first transition state in the aqueous oxidation of the Ge-H bond of Ge(SiH3)2(OH)-H (a cluster model of SiGe) by H2O2, 3 further explicit waters, etchant at 1 mol/L, multistep oxidation; at this point: Ge-O forms and 3 H transfers; ωB97M-V/SMD//B3LYP-D4; Ge-H Wiberg bond order (bond to the leaving group) 0.93; intrinsic atomic orbital charge on the central Ge 0.50 e; intrinsic atomic orbital charge on the leaving H -0.10 e; Ge-O Wiberg bond order (forming bond) 0.18